Simulation summary

Within r2SCAN, orthorhombic Ta2Ir5Co (Amm2) is found to have a density of states within about 0.2 eV of the Fermi level of 0.439 states/eV per atom.
Within optPBE-vdW, L12 PtNi3 (Pm-3m) (+1.5% uniaxial strain along [110]) is found to have a density of states within about 0.2 eV of the Fermi level of 1.681 states/eV per atom, a mean Fermi velocity of 2.425 10⁵ m/s, a spin polarisation near the Fermi level of -66.42 %, a largest spin moment on one atom of 0.706 μB, an energy relative to the unstrained cell of 1.862 meV/atom and a uniaxial stress, positive in tension of 3.168 GPa.